Computed values

[HSE06] a Ge vacancy near the interface of HfO2/SiO2 on Si0.75Ge0.25(001) strained to Si, 1.7 Å into the Si0.75Ge0.25 from interface 4, the lower (001) face of Si0.75Ge0.25 against SiO2, at a site bonded to 4 Si (remark: one site in one model; one charge is only metastable; includes a wider rearrangement of the stack; the defect moves or rebonds away from this site; this method missed its lab check): trap energy E_T − E_V for the 0/-1 transition, with respect to the Si0.75Ge0.25 valence band = 1.28 eV, E_C − E_t (0/-1, Si0.75Ge0.25) = -0.36 eV, E_t − E_v (0/-1), a-HfO2 = 4.77 eV, separation between the amorphous HfO2 conduction-band edge and the 0/-1 trap level, E_C − E_t = 0.78 eV, E_t − E_v (0/-1), a-SiO2 = 5.34 eV, separation between the amorphous SiO2 conduction-band edge and the 0/-1 trap level, E_C − E_t = 2.13 eV
[HSE06] Si vacancy near the interface of pseudomorphic Si on Si0.75Ge0.25(001), 2.0 Å into the Si from interface 1, Si coordination 4 (remark: one site in one model; one charge is only metastable; a nearby site is lower; a lower state of another sort isn't counted; this method missed its lab check): trap energy E_T − E_V for the +2/+1 transition, with respect to the Si0.75Ge0.25 valence band = -0.20 eV, E_C − E_t (+2/+1, Si0.75Ge0.25) = 1.21 eV, thermodynamic transition level ε(+2/+1) relative to the Si valence band maximum = -0.04 eV, energy from the +2/+1 defect level up to the conduction band minimum of silicon = 1.02 eV, trap energy E_T − E_V for the +1/0 transition, with respect to the Si0.75Ge0.25 valence band = -0.07 eV, E_C − E_t (+1/0, Si0.75Ge0.25) = 1.08 eV
[HSE06] interstitial H near the interface of SiO2 on Si0.75Ge0.25(001) strained to Si, 0.9 Å into the amorphous SiO2 from interface 2, bonded to 1 O at charge +1, bonded to 1 Si at charge -1 (remark: one site in one model; its rebonding leaves an atom further out short of a bond; this method missed its lab check): trap energy E_T − E_V for the +1/0 transition, with respect to the Si0.75Ge0.25 valence band = 0.60 eV, E_C − E_t (+1/0, Si0.75Ge0.25) = 0.31 eV, E_t − E_v (+1/0), a-SiO2 = 4.93 eV, separation between the amorphous SiO2 conduction-band edge and the +1/0 trap level, E_C − E_t = 2.54 eV